First-principles data

180° polarization domain wall on the (010) plane of orthorhombic Hf<sub>0.75</sub>Zr<sub>0.25</sub>O<sub>2</sub> (space group No. 29, Pca2_1), with the tetragonal pattern reversed and the polar layers in register, which is locally Pbca, cations ordered with one Zr in each 12-atom cell by r²SCAN (remark: not checked against measurements) -> wall energy -23.2 mJ/m², barrier for the whole wall to move one step (with oxygen crossing the cation plane) 244.0 mJ/m², change in polarization across the wall (with oxygen crossing the cation plane) 137.8 μC/cm²
180° polarization domain wall on the (010) plane of orthorhombic Zr<sub>0.806</sub>Ti<sub>0.194</sub>O<sub>2</sub> (space group No. 29, Pca2_1), wall type with unswitched tetragonal distortion and zero relative shift of the polar layers, one random distribution of the cations, 216 sites in the model by r2SCAN on r2SCAN+rVV10 geometries (remark: not checked against measurements; the walls aren't all flat) -> wall energy 49 mJ/m²